DFT results

α-AlF3(01-12) at its fivefold site, reaction Al* + 3 F* + 2 CF3COOH(g) → Al vacancy + AlF(CF3COO)2(g) + 2 HF(g) at a top Al atom (originally bonded to 5 F), 1.92 nm² cell by ωB97M-V//r2SCAN+rVV10 (remark: r2SCAN+rVV10 missed its lab check on which materials etch) → overall reaction energy, normalized per atom removed 5.41 eV